Calculated properties

crystal  method  energy from the start [eV]
Si: silicon with 1 C, 1 O and 2 Si added, structure 06d617  r²SCAN  -0.41